{"formula": "PtPd4Ni4", "sg": "I4/mmm", "xc": "r2SCAN+rVV10", "DOS within ~0.4 eV of E_F [states/eV per atom]": 1.060, "spin polarization near E_F [%]": -71.66, "largest on-site spin moment [μB]": 1.002}
{"formula": "Y2RuNi3Ga4", "sg": "P-4m2", "case": "Zn(Ga) (site 2 of 3), substitution level 1/16", "xc": "PBEsol", "DOS within ~0.4 eV of E_F [states/eV per atom]": 0.614}
{"formula": "MgSc3O", "sg": "Pm-3m", "case": "Mg(Sc)^0, 40-atom simulation cell", "xc": "r²SCAN", "DOS within ~0.4 eV of E_F [states/eV per atom]": 0.626}
{"formula": "ScCu2Al3", "sg": "P6/mmm", "case": "Sc(Cu)^0, 36-atom simulation cell", "xc": "PBEsol", "DOS within ~0.4 eV of E_F [states/eV per atom]": 0.412}
{"formula": "Mg3CuAl3Ge2", "sg": "P31m", "case": "Bi(Ge), substitution level 1/6", "xc": "PBEsol", "DOS within ~0.4 eV of E_F [states/eV per atom]": 0.291}
{"formula": "Mg2ZrPt3", "sg": "P-3m1", "xc": "WC", "DOS within ~0.4 eV of E_F [states/eV per atom]": 0.494}
{"formula": "hexagonal-diamond Ge", "sg": "P63/mmc", "xc": "PBEsol", "DOS within ~0.4 eV of E_F [states/eV per atom]": 0.070}
{"formula": "Y10Ga3As3", "sg": "P-62m", "case": "Hf(Y) (8-fold site), x_Hf = 10%", "xc": "optB88-vdW", "DOS within ~0.4 eV of E_F [states/eV per atom]": 0.795}
{"formula": "WTiMo2Se8", "sg": "Imm2", "case": "neutral Se vacancy (site 3 of 4), 24-atom cell", "xc": "optB88-vdW", "DOS within ~0.4 eV of E_F [states/eV per atom]": 0.415}
{"formula": "NbV2Ga2", "sg": "C2/m", "case": "Va(V)^0, 30-atom simulation cell", "xc": "r2SCAN+D3(BJ)", "DOS within ~0.4 eV of E_F [states/eV per atom]": 0.639}
{"formula": "Sc8Se3S4", "sg": "C2/m", "case": "P substituting for S (site 3 of 3), 1 in 8", "xc": "PBEsol", "DOS within ~0.4 eV of E_F [states/eV per atom]": 0.490}
{"formula": "TiGa3O6", "sg": "R3", "xc": "PBEsol", "DOS within ~0.4 eV of E_F [states/eV per atom]": 0.348, "spin polarization near E_F [%]": 88.75, "largest on-site spin moment [μB]": 0.593, "excess enthalpy over a mechanical mixture of R-3c Ga2O3 and R-3c Ti2O3 [meV atom⁻¹]": 77.40}
{"formula": "YCoAl5", "sg": "P4/mmm", "case": "Fe(Co), x_Fe = 16.7%", "xc": "r²SCAN", "DOS within ~0.4 eV of E_F [states/eV per atom]": 0.300}
{"formula": "Sr2MnPt3Si4", "sg": "C222", "case": "Co(Pt) (4-fold site), substitution level 1/9", "xc": "r2SCAN+rVV10", "DOS within ~0.4 eV of E_F [states/eV per atom]": 0.472, "spin polarization near E_F [%]": -7.58, "net spin magnetic moment per cell [μB]": 11.35, "largest on-site spin moment [μB]": 3.635}
{"formula": "PtNi2Al3", "sg": "P4/mmm", "case": "Cd(Al) (14-fold site), substitution level 1/12", "xc": "OFR2", "DOS within ~0.4 eV of E_F [states/eV per atom]": 0.421}
{"formula": "Sn3Si8C3", "sg": "Cm", "case": "Vac(Si)^0 (site 3 of 8), 42-atom simulation cell", "xc": "LDA", "DOS within ~0.4 eV of E_F [states/eV per atom]": 0.253}
{"formula": "ZrNb5N6", "sg": "P-6m2", "case": "O(N) (site 1 of 3), substitution level 1/24", "xc": "r²SCAN", "DOS within ~0.4 eV of E_F [states/eV per atom]": 0.240}
{"formula": "Zr4SnC2Sb", "sg": "P-6m2", "xc": "r2SCAN+SOC", "DOS within ~0.4 eV of E_F [states/eV per atom]": 0.404}
{"formula": "Mg2Sn5", "sg": "P4/mbm", "xc": "OFR2", "remark": "doubtful", "DOS within ~0.4 eV of E_F [states/eV per atom]": 0.455}
{"formula": "A15 Ta3Au", "sg": "Pm-3n", "xc": "optB88-vdW", "DOS within ~0.4 eV of E_F [states/eV per atom]": 1.124}
{"formula": "cubic Laves phase NbCr2", "case": "chromium-site vanadium, substitution level 1/16", "xc": "HISS", "DOS within ~0.4 eV of E_F [states/eV per atom]": 0.518}
{"formula": "ZrPd6Au2", "sg": "C2/m", "case": "neutral Pd vacancy (next to 3 Au and 9 Pd), 36-atom cell", "xc": "PBEsol", "DOS within ~0.4 eV of E_F [states/eV per atom]": 0.578}
{"formula": "TaW3S2Se6", "sg": "Pm", "case": "I(Se) (site 5 of 6), substitution level 1/12", "xc": "TASK", "DOS within ~0.4 eV of E_F [states/eV per atom]": 0.284}
{"formula": "TaPt3Se6Te2", "sg": "P3m1", "xc": "HSE06+D3(BJ)", "DOS within ~0.4 eV of E_F [states/eV per atom]": 0.255}